formula, space group, case, functional, remark, step dipole per period along the edge (positive values lower the work function) [D]
Pt, Fm3̄m, "ledge along [010] on the (100)-oriented surface, obtained from the unreconstructed stepped (301) surface with single-layer steps and 5.9 Å terraces", r²SCAN+rVV10 on rescaled PBEsol geometries, such dipoles came out smaller than the few measured ones, 0.178
W, Im3̄m, "ledge along [010] on the (100)-oriented surface, obtained from the unreconstructed stepped (501) surface with single-layer steps and 7.9 Å terraces", DFT (PBEsol), such dipoles came out smaller than the few measured ones, 0.065
Ir, Fm3̄m, "ledge along [11̄2] on the (110)-oriented surface, obtained from the unreconstructed stepped (13 11 1̄) surface with single-layer steps and 13.3 Å terraces", LDA on rescaled PBEsol geometries, "rough, as it depends on the slab's thickness; such dipoles came out smaller than the few measured ones", 0.023
Ni, Fm3̄m, "densely packed step exposing a triangular microfacet (step B) on the (111) facet, obtained from the unreconstructed stepped (331) surface with single-layer steps and 5.0 Å terraces", r²SCAN+rVV10 on rescaled PBEsol geometries, such dipoles came out smaller than the few measured ones, 0.157